DFT results

YCu$_4$ intermetallic (I4/mmm), (001) slab, 4.4 Å thick film
functional: LDA
remark: doubtful
density of states within about 0.2 eV of the Fermi level: 0.579 states/eV per atom